Calculated properties

formula & system & theory & remark & Bader charge on Mo in the ground state [e] & Bader charge of Mo with the core hole (hole charge included) [e] \\
\hline
bare Mo(110) & surface Mo atom (bonded to 10 Mo, and to O and C of the adsorbate; 0.1 Å above the adsorbate-free surface's top heavy atom) beside the adsorbed product of the step Cu(acac)2 → Cu(acac)* + acac*, coverage 0.89 per nm² & r²SCAN on r²SCAN+rVV10 geometries & the product may have lower forms & 0.40 & -0.04 \\